Calculated properties

formula & symmetry & functional & remark & mixing enthalpy with respect to Cmc21 Si$_{2}$N$_{2}$O and Cmc21 Ge$_{2}$N$_{2}$O [meV atom⁻¹] \\
\hline
Si3GeN4O2 & P1 & LDA & doubtful: it includes the strain energy of another functional's geometry & 1.947 \\